First-principles data

Rh5Si4 (P2_1/m, monoclinic)
functional: r2SCAN
ρ: 8.45 g/cm^3
atomization energy per atom: 5.82 eV atom⁻¹
DOS at EF: 0.525 per eV per atom

SrCa2Ru4Si4 (I4mm, tetragonal)
functional: r2SCAN
ρ: 5.33 g/cm^3
formation energy ΔEcp relative to the most competing phases: 14 meV per atom
atomization energy per atom: 5.25 eV atom⁻¹
DOS at EF: 0.27 per eV per atom

CaMg2Mn2(CN2)5 (P-1, triclinic)
functional: r2SCAN+rVV10
remark: or more
mh* along the heaviest direction: 50 mₑ

Zr3SnO8 (P-43m, cubic)
functional: HSE06
calculated band-gap energy: 5.77 eV